free-standing (001) slab of monoclinic (P21/c) Hf0.5Zr0.5O2 with 6 cation layers, cations ordered in alternating Hf and Zr planes, 2 H2O per surface, in-plane cell area 27 Å²
functional: r2SCAN+rVV10
remark: not checked against measurements
energy relative to the bulk monoclinic (P21/c) phase and free H2O at 0 K: -12.2 meV per cation
energy of the crystal that it was cut from relative to the bulk monoclinic (P21/c) phase: 0.4 meV per cation

free-standing (100) slab of monoclinic (P21/c) HfO2 with 6 cation layers, H2O uptake: 3 per 27 Å² per face
functional: HSE06 on r2SCAN+rVV10 geometries
remark: not checked against measurements
energy relative to the bulk monoclinic (P21/c) phase and free H2O at 0 K: -66.6 meV per cation

a free-standing (110) film of 4 cation layers cut from non-polar orthorhombic (Pbcn) ZrO2, indexed on a 5.0 × 5.6 × 5.2 Å cell, with 2 H2O taken up on each face per 39 Å² cell
functional: r2SCAN on r2SCAN+rVV10 geometries
remark: not checked against measurements; the Pbcn crystal isn't quite a minimum; it may have no barrier to the lower form; only metastable
energy relative to the bulk monoclinic (P21/c) phase and free H2O at 0 K: 122.1 meV per cation